Computed values

Task: estimate the r2SCAN+rVV10 result for wurtzite AlN co-doped with Be (12.5% of cation sites) and Sn (12.5% of cation sites) (σ = 0, single SQS configuration, Al<sub>36</sub>Be<sub>6</sub>Sn<sub>6</sub>N<sub>48</sub>).
Answer: average Z*<sub>Born</sub>(Al) for directions perpendicular to c 2.55 e, mean Z*<sub>∥</sub>(Al), parallel to c 2.71 e, average Z*<sub>Born</sub>(Sn) for directions perpendicular to c 3.19 e, mean Z*<sub>∥</sub>(Sn), parallel to c 3.55 e, average Z*<sub>Born</sub>(Be) for directions perpendicular to c 1.81 e and mean Z*<sub>∥</sub>(Be), parallel to c 1.87 e